First-principles data

Q: What does r²SCAN+D3(BJ) give for monoclinic Au2MgGeS2Se2 (C2) (remark: doubtful)?
A: The electron effective mass m* is 0.35 mₑ.

Task: estimate the TASK result for monoclinic AsFCl2 (Cm).
Answer: electron effective mass m* 1.23 mₑ

Q: What does DFT-PBEsol give for tetragonal BiAgF4 (P4/mmm)?
A: The electron effective mass m* is 0.48 mₑ.

Q: What does mBJ give for AuAlS2 (R-3m)?
A: The electron effective mass m* is 0.36 mₑ.

Q: What does DFT-PBEsol give for stannite copper zinc silicon sulfide?
A: The electron effective mass m* is 0.20 mₑ.

Task: estimate the DFT (r2SCAN) result for cubic IrCaRbH6 (F-43m).
Answer: electron effective mass m* 0.67 mₑ

Task: estimate the TM result for Cu4Zn2Si2Se7S (Pm).
Answer: electron effective mass m* 0.14 mₑ

Q: What does AM05 give for rhombohedral TaLaCa2O6 (R-3)?
A: The electron effective mass m* is 0.84 mₑ.

Task: estimate the M06-SX result for tetragonal rubidium aluminate (RbAlO2) (I-42d).
Answer: electron effective mass m* 0.38 mₑ

Q: What does DFT-PBEsol give for RbTaN2 (R-3m)?
A: The electron effective mass m* is 0.43 mₑ.

Task: estimate the DFT (r2SCAN) result for trigonal Cd5MgS2Te4 (P3m1).
Answer: electron effective mass m* 0.13 mₑ

Task: estimate the DFT (r2SCAN) result for tetragonal AlIn4Sb5 (I-4m2).
Answer: electron effective mass m* 0.03 mₑ

Task: estimate the DFT-PBEsol result for MgZnCdSe2Te (P1).
Answer: electron effective mass m* 0.11 mₑ

Q: What does GLLB-SC give for rhombohedral MgCaTe2 (R-3m)?
A: The electron effective mass m* is 0.35 mₑ.

Q: What does DFT-PBEsol give for tetragonal Ca2GeSiN4 (I-4)?
A: The electron effective mass m* is 0.35 mₑ.

Q: What does DFT-PBEsol give for Ba2CaB2S6 (C2/m)?
A: The electron effective mass m* is 0.80 mₑ.